{"formula": "TiS2", "sg": "#160", "case": "constrained to the TiSe2 lattice", "xc": "HSE06+D3(BJ)", "remark": "without LO-TO splitting", "highest phonon wavenumber at q = 0 (without LO–TO splitting) [1/cm]": 383}
{"formula": "Ba3Lu4O9", "sg": "R3", "case": "-2.4% biaxial strain in the (10-10) plane", "xc": "r²SCAN", "remark": "without LO-TO splitting", "highest phonon wavenumber at q = 0 (without LO–TO splitting) [1/cm]": 715}
{"formula": "NiZnGa", "sg": "Imma", "xc": "PET-OMat-S (machine-learned potential)", "remark": "without LO-TO splitting", "highest phonon wavenumber at q = 0 (without LO–TO splitting) [1/cm]": 297}
{"formula": "ordered In0.2Al0.8P", "sg": "#119", "xc": "MACE-MPA-0 (machine-learned potential)", "remark": "without LO-TO splitting", "highest phonon wavenumber at q = 0 (without LO–TO splitting) [1/cm]": 444}